When a surface Hf atom (bonded to 6 O, and to Cl of the adsorbate; 1.4 Å below the adsorbate-free surface's top heavy atom; one of 3 alike) beside intact adsorbed TiCl4 on bare monoclinic HfO2(-111) (coverage 0.76 per nm²) is calculated with r2SCAN on r2SCAN+rVV10 geometries, the Bader charge of Hf (ground state) is 2.63 e, the Bader charge of Hf (with the core hole, counting its charge) is 2.75 e and the range of the initial-state Hf 4f7/2 shifts over the like atoms (highest less lowest) is 0.29 eV.